Simulation summary

formula  system  functional  Wiberg bond order from Al to the ligand's phenolic O
aqueous [Al(C6H4O2)3]³⁻  octahedral, singlet, ligand bound by 6 phenolic O; ligand, in any protonation state: catecholate  ωB97M-V/SMD//B3LYP-D4 with no outer waters  0.41